DFT results

Crystal, Space group, Method, Result
Bi2SF4, "P4_2/mnm, tetragonal", r2SCAN + spin-orbit coupling, spin splitting of the valence band 0.00 meV; valence-band spin-splitting strength α_v 0.00 eV Å; conduction-band spin splitting Δ_c 0.00 meV; conduction-band spin-splitting coefficient α 0.00 eV Å
Sc2MgRh2, P4/mbm, r2SCAN, electric field gradient V_zz at Sc 1.93 ×10²¹ V/m²; η_Q(Sc) 0.40; magnitude of e²qQ/h at the Sc site 10.3 MHz; highest NQR transition frequency for Sc 2.17 MHz; electric field gradient V_zz at Mg 2.32 ×10²¹ V/m²; η_Q(Mg) 0.00
Co16TiLa2, "R3m, rhombohedral", r2SCAN, Co 3d electron count per atom (filled states) 7.7; Co 3d-band center vs. E_F (occupied states) -2.75 eV
cubic double perovskite FeCoLa2O6, -, HSE06, magnitude of the largest Fe magnetic moment within atomic spheres 3.94 μ_B
Sc2Pt3, Fdd2, r2SCAN, reflectivity for light of wavelength 450 nm 54 %; reflectivity for light of wavelength 550 nm 55 %; reflectivity for light of wavelength 633 nm 55 %; reflectivity for light of wavelength 650 nm 54 %
ZnRu4Ta3, "Pmmm, orthorhombic", r2SCAN, V/N 15.1 Å3/atom
C13H15N3O2, "P-1, triclinic", r2SCAN+rVV10, enthalpy of formation -0.17 eV atom⁻¹
Fe12Ce2P7, "P-6, hexagonal", r2SCAN, incompressibility 143 GPa
AgRb3S2, "R-3c, rhombohedral", r2SCAN+rVV10, "ab-plane hole mass 11 mₑ; m*_h,∥c 12 mₑ"
Sn2Al2Ba3, "Immm, orthorhombic", r2SCAN, Fermi-level DOS including spin-orbit effects 0.35 per eV per atom
PdSr2As2, "C2/m, monoclinic", HSE06, calculated band gap 0.00 eV
CuPdLa, "P-6m2, hexagonal", r2SCAN, electric field gradient V_zz at Pd 8.12 ×10²¹ V/m²; η_Q(Pd) 0.00; magnitude of e²qQ/h at the Pd site 130 MHz; highest NQR transition frequency for Pd 38.9 MHz; electric field gradient V_zz at Cu 6.18 ×10²¹ V/m²; η_Q(Cu) 0.00
SnCuAg2S4, "I-4, tetragonal", r2SCAN, unscreened Drude plasma frequency ħω_p 2.47 eV; lowest plasmon energy 1.29 eV; width of the transparent window on the high-energy side of the plasmon 0.00 eV; solar absorptivity of the opaque material 73 %; T_vis of a 10 nm film 70 %; bandwidth of hyperbolic dispersion 0.00 eV
RuTlKCl6, "C2, monoclinic", r2SCAN+rVV10 shifted to the HSE06 gap, n(0) 2.08; ε_inf 4.33; RI at 589 nm 2.28; optical birefringence (λ → ∞) 0.123; Δn at 589 nm 0.192; threshold energy for direct absorption of 1 per micrometer 1.67 eV
double perovskite ReMgSr2O6, -, r2SCAN, calculated density 6.54 g/cm3
Fr2Pu2O7, C2/m, r2SCAN+U, modulus of the Pu atomic spin moment with SO coupling 1.63 μ_B